According to r2SCAN+rVV10, Ba3Ag2 (space group I4/mmm) has a shear modulus of 10 GPa and a Young's modulus of 25 GPa.

At the DFT-r2SCAN level, BeAl2Te4 (space group I-4) shows a volume of 29.2 Å³ per atom.

At the Boltzmann equation in the hybrid HSE06 level, tetragonal Ba2HfO4 (space group #139) shows a share of the lattice thermal conductivity that is tunnelling between modes at 300 K by the Boltzmann equation in HSE06 of 7.80 %, a ratio of the best direction's lattice thermal conductivity to the worst's at 300 K by the Boltzmann equation in HSE06 of 1.35, a lattice thermal conductivity in its worst direction at 300 K by the Boltzmann equation in HSE06 of 3.05 W/(m K), a mean width of the phonons, as a share of their frequency, at 300 K by the Boltzmann equation in HSE06 of 3.71 % and a mean lattice thermal conductivity in HSE06 at 300 K of 3.8 W/(m K).

According to HSEsol, rhombohedral Ga4SnS8 (space group #160) has a formation energy of -0.63 eV per atom.

According to DFT-r2SCAN, orthorhombic PtGe2 (space group #58) (wavelength: 633, thickness: 10) has a least plasma energy over polarisations of 3.74 eV, a ratio of the second-greatest to the greatest of the three principal plasma energies of 0.75, a reflectance at 633 nm of 40 %, a plasmonic quality −ε1/ε2 at 633 nm of 0.00, a lightness L* of 71 and a redness a* of 0.00.

At the DFT-r2SCAN level, a (112) slab of tetragonal LuPt2Si2 (space group #139) shows a surface energy of 1.37 J/m².

According to DFT-r2SCAN, orthorhombic YSc2S4 (space group #65) (spin-orbit: if heavy) has a phonon-limited resistivity at 300 K along the best direction in r2SCAN, with any correction for spin-orbit coupling of 24.71 μΩ cm, a ratio of the highest to the lowest resistivity by direction in r2SCAN, with any correction for spin-orbit coupling of 1.07, a phonon-limited resistivity at 77 K by Ziman's formula in r2SCAN, with any correction for spin-orbit coupling of 2.72 μΩ cm, a rise of the phonon-limited resistivity with temperature at 300 K in r2SCAN, with any correction for spin-orbit coupling of 0.387 % per K, a Drude lifetime of the electrons at 300 K in r2SCAN, with any correction for spin-orbit coupling of 14.5 fs and a plasma energy in r2SCAN, with any correction for spin-orbit coupling of 3.62 eV.

At the DFT-r2SCAN level, Ti3PdAl4 (space group P4/mmm) shows a density of 4.75 g/cm³, an energy above competing phases of 19 meV/atom, a cohesive energy of 4.63 eV/atom and a states at Fermi level of 0.62 per eV per atom.